DFT results

## first intermediate in the aqueous cleavage of the Ga-As bond of Ga(OH)2(H2O)-AsH2 (a cluster model of GaAs) by acetic acid, 3 further explicit waters, etchant at 1 mol/L, a path on which the metal first binds the new group; at this point: with the bond whole and no new group other than water on the metal
ωB97M-V/SMD//B3LYP-D4 results
WBI of the Ga–As bond to the leaving group: 0.68
partial charge on the central Ga from IAO population analysis: 1.19 e
leaving-arsenic IAO charge: 0.40 e

## reaction Rh(hfac)* → Rh* + hfac* on Rh(111), hfac: hexafluoroacetylacetonate
harmonic transition-state theory on RPBE//rev-vdW-DF2 results
log10 k$_f$(200 °C) in s⁻¹: 6.4
log10 k$_f$(300 °C) in s⁻¹: 7.4
log10 k$_f$(400 °C) in s⁻¹: 8.1
log10 of the site-normalized backward rate constant in s⁻¹ at unit coverages, 300 °C: 9.6

## Mo(CO)2⁻ formation through loss of neutral C2H4 in DEA to gaseous Mo(C2H4)(CO)2
r²SCAN-D4//ωB97X-D3(BJ) results
remark: not checked against measurements
minimum energy thermochemically required for the reaction at 0 K: 0.60 eV

## (111)-oriented palladium with a clean surface, etch step XeF2(g) → F (on 3 Pd) + XeF (on 1 Pd) (XeF2 breaking its Xe-F bond), surface area of 1.05 nm² per cell
RPBE//r²SCAN+rVV10 results
remark: not checked against measurements; its electronic state is in doubt
ΔE from the separated reactants to the product: -0.63 eV

## gas-phase reaction Pt(CH3)2(CO)2 → Pt(CO)2 + C2H6
rev-vdW-DF2//PBE0-D3(BJ) results
remark: the same calculation in ωB97M-V missed its lab check on main-group barriers
single-step activation enthalpy at 298 K: 170.2 kJ/mol

## gas-phase reaction Cu(thd) → Cu + thd, thd: 2,2,6,6-tetramethyl-3,5-heptanedionato
a collision-limit estimate on ωB97M(2)//PBE0-D3(BJ) results
remark: not checked against measurements
common logarithm of an upper bound on the high-pressure-limit rate constant in s⁻¹ at 200 °C: -21.1
common logarithm of an upper bound on the high-pressure-limit rate constant in s⁻¹ at 300 °C: -14.3
common logarithm of an upper bound on the high-pressure-limit rate constant in s⁻¹ at 400 °C: -9.4

## Al(CH$_3$)$_2$Cl(ads) on Al-terminated CuAl$_2$(001), θ phase
optB88-vdW//rev-vdW-DF2 results
remark: the same calculation in rev-vdW-DF2 missed its lab check on binding energies
Gibbs adsorption energy within the harmonic approximation at 200 °C and 10 Pa: -0.08 eV
Gibbs adsorption energy within the harmonic approximation at 300 °C and 10 Pa: 0.18 eV
Gibbs adsorption energy within the harmonic approximation at 400 °C and 10 Pa: 0.44 eV

## reaction Ru(dmpd)2* + H* → Ru(dmpd)* + Hdmpd* on Ru(0001), Hdmpd: 2,4-dimethyl-1,3-pentadiene, dmpd: 2,4-dimethylpentadienyl
rev-vdW-DF2 results
remark: this method puts whole depositions too far uphill
energy change of the surface reaction, each species adsorbed on its own: -2.80 eV